Simulation summary

We ran PBEsol on Zr2InN [P63/mmc] and found that its mean atomic volume is 17.1 Å^3/atom.

When the V8N(1 0 0) surface [P4_2/mnm, No. 136] (8.6 Å film) is calculated with r2SCAN, the density of states N(E) averaged over approximately E_F ± 0.2 eV is 1.016 states/eV per atom.

When Be6Cd2Zn4Te11Br [P3m1, No. 156] (far pair) is calculated with r2SCAN, the defect–defect interaction energy (negative if attractive) is -1.680 eV.

We ran r2SCAN on MgAl2Se2Te2 [C2, No. 5] (remark: doubtful) and found that its hole eff. mass (directional harmonic avg.) is 0.891 m0.

We ran SevenNet-l3i5 (machine-learned potential) on the MgLaNO(1 0 0) surface [Pca2_1, No. 29] (14.2 Å film) and found that its specific surface energy is 0.81 J m-2.

When FeCu2Al4 [Fmmm, No. 69] is calculated with PET-OMat-S (machine-learned potential), the mean atomic volume is 14.1 Å^3/atom.

When the InAlAsSb(1 0 0) surface [Pmn2_1, No. 31] (19.5 Å film) is calculated with LDA (remark: doubtful: it includes the strain energy of another functional's geometry), the specific surface energy is 0.60 J m-2.

When V_Ge⁰ in Ba4SiGe [R-3m, No. 166] (24-atom cell, from the pure elements) is calculated with PBEsol, the E_form is 1.63 eV.

When Sb_Si in SrTiSi2O7 [Cmcm, No. 63] (1 in 8) is calculated with WC, the cell spin magnetic moment is 1 μB and the maximum atom-resolved spin moment is 0.369 μB.

We ran r²SCANh on chalcopyrite AGS [I-42d, No. 122] and found that its calculated largest eigenvalue gap in the neighborhood of the Fermi level is 2.203 eV and its calculated energy gap between occupied and unoccupied states is 2.203 eV. Measurements on it find a band gap of 2.63 eV (chalcopyrite, direct).

We ran r2SCAN on Cu_Ga in Ba3Ga2Al3 [P6_3/mmc, No. 194] (1 in 8) and found that its lattice parameter a is 5.971 angstrom, its lattice constant c is 14.55 angstrom, its avg. dopant–NN distance (3 neighbors) is 2.474 angstrom and its relative change in volume per atom is -0.386 %.

When the Rh2Pt(1 0 0) surface [I4/mmm, No. 139] (4.1 Å film) is calculated with PBEsol, the calculated energy gap is 0.00 eV.

We ran r2SCAN on Pb substituting for Zr in LaZrN2 [R-3m] (1 in 7) and found that its density of states N(E) averaged over approximately E_F ± 0.4 eV is 0.261 states/eV per atom.

We ran r²SCAN+rVV10 on Fe6CoPt2Ni [P4mm, No. 99] and found that its net spin moment is 2.12 μB/atom.

We ran r2SCAN on the (010) surface of Ti2V3Si4 [P21/c] (6.4 Å film) and found that its specific surface energy is 2.66 J m-2.

We ran r2SCAN on V_Sb⁰ (4-fold site) in Nb4Co5Sb5 [I-4, No. 82] (28-atom cell) and found that its cell spin magnetic moment is 1 μB and its maximum atom-resolved spin moment is 0.256 μB.

When V_Pd⁰ in a sheet of PdSeO3 (palladium(II) selenite) (40-atom cell, from the pure elements) is calculated with AM05 (remark: doubtful: it includes the strain energy of another functional's geometry), the E_form is 1.68 eV.

We ran HSE06 on the (010) surface of WMoIrAg [Pmm2] (15.7 Å film) and found that its calculated energy gap is 0.00 eV.

We ran rev-vdW-DF2 on the TaWMo(1 0 0) surface [Fmm2, No. 42] (7.9 Å film) and found that its electron work function is 4.30 eV.

We ran HSE06 on ZnSiO3 [Pnma] and found that its calculated minimum vertical band gap is 5.904 eV.

We ran WC on the (101) surface of PtIn4 [P4/nbm] (4.3 Å film) (remark: doubtful: it includes the strain energy of another functional's geometry) and found that its specific surface energy is 0.74 J m-2.

We ran r²SCAN+SOC on the Hf2TiGe2(1 0 1) surface [P4/mbm, No. 127] (9.8 Å film) (remark: doubtful: it includes the strain energy of another functional's geometry) and found that its specific surface energy is 2.25 J m-2.

We ran r2SCAN on the BeCdZnTe3(11-20) surface [P3m1, No. 156] (4.3 Å film) and found that its electron affinity (EA) is 2.94 eV.

We ran r²SCAN+rVV10 on the (110) surface of Ni2P2O7 [C2/m] (14.9 Å film) (remark: not the ground state) and found that its maximum atom-resolved spin moment is 1.737 μB.

When Hf2Ti4In2C [I4/mmm, No. 139] is calculated with PET-OMAD-S (machine-learned potential) (remark: doubtful: it relaxed to a cell whose proportions differ from the given one's by over 8%), the E_form is -0.39 eV per atom.

We ran HSE06 on the (10-10) surface of TiCoGe [P63mc] (13.7 Å film) and found that its electron work function is 4.72 eV.

When V_O⁰ (site 1 of 6) in CuZn2WO6 [P1, No. 1] (30-atom cell, from the pure elements) is calculated with r²SCAN+rVV10 (remark: doubtful: it includes the strain energy of another functional's geometry), the E_form is 4.08 eV.

We ran HISS on the CaPtGe(0 0 1) surface [P2_1/c, No. 14] (13.9 Å film) and found that its electron work function is 3.80 eV.

We ran r2SCAN on the Pt3Au(1 1 0) surface [Pmmm, No. 47] (9.1 Å film) and found that its electron work function is 5.63 eV.

We ran r2SCAN on CaYTeSe [R3m, No. 160] and found that its density of states N(E) averaged over approximately E_F ± 0.2 eV is 0.401 states/eV per atom and its avg. Fermi velocity v_F is 5.682 10⁵ m/s.

When the PtPd2Cu(0 0 1) surface [Cmcm, No. 63] (5.7 Å film) is calculated with r²SCAN+D3(BJ), the electron work function is 5.24 eV.

We ran HSE06 on Co4FePtNi12 [P-1] (remark: doubtful: it includes the strain energy of another functional's geometry) and found that its E_form is -0.14 eV per atom.